DFT results

crystal  symmetry  functional  net magnetization [Bohr magnetons per atom]
Sr3Sc2O5Cl2  #139  r²SCAN  0.0
La2Cu3O6  #65  r²SCAN+U+rVV10  0.0
Cu3Ga4Al7O18  C2/m  r²SCAN  0.0
Ag3Zn  #187  r²SCAN  0.0